Computed values

P in place of Co at the Σ3 (112)[1-10] symmetric tilt boundary of CaF2-structure CoSi2, one solute atom per 1.04 nm² by PBEsol (remark: not checked against measurements) → impurity segregation energy at the most favourable site with respect to a substitutional lattice site in bulk CoSi2 (negative = exothermic) -0.59 eV
S on the Co site at the CSL interface between Si-terminated CoSi2(111) and Ti(0001), one solute atom per 0.86 nm², matched at 7:12 surface cells, rotated by 10.9°, Ti strained by -2.2% and -2.2% by PBEsol (remark: not checked against measurements; an idealized interface, with no sites tried inside the Ti; the partner has distorted; a lower, rearranged form isn't counted; may depend strongly on the coverage; the interface was relaxed in a higher electronic state) → impurity segregation energy at the most favourable site with respect to a substitutional lattice site in bulk CoSi2 (negative = exothermic) -0.12 eV
substitutional Ru on the Si site at the Si-terminated CoSi2(111)/Ta-terminated WC-type TaN(0001) coincidence interface, one solute atom per 0.86 nm², matched at 7:12 surface cells, rotated by 10.9°, TaN strained by -2.2% and -2.2% by RPBE (remark: not checked against measurements; an idealized interface, with no sites tried inside the TaN; may depend strongly on the coverage; the solute relaxes over 1 Å off that site) → impurity segregation energy at the most favourable site with respect to a substitutional lattice site in bulk CoSi2 (negative = exothermic) -1.08 eV
C replacing Si at the CoSi2(111)/graphene-bilayer coincidence interface (Si-terminated CoSi2), substituting on the most open Si site, one solute atom per 1.10 nm², matched at 3:7 surface cells, rotated by 10.9°, graphene strained by 0.1% and 0.1% by r2SCAN+rVV10 (remark: not checked against measurements; an idealized interface, with no sites tried inside the graphene) → solute segregation energy, referenced to a substitutional site in bulk CoSi2 (negative values favour segregation) -0.72 eV
Sb substituting for Si at the coincidence interface of Si-terminated CoSi2(111) with N-terminated wurtzite AlN(000-1), substituting for Si 2.1 Å from the interface plane, one solute atom per 1.10 nm², matched at 9:13 surface cells, rotated by 13.9°, AlN strained by 0.7% and 0.7% by r2SCAN (remark: not checked against measurements; an idealized interface, with no sites tried inside the AlN) → solute segregation energy, referenced to a substitutional site in bulk CoSi2 (negative values favour segregation) -0.45 eV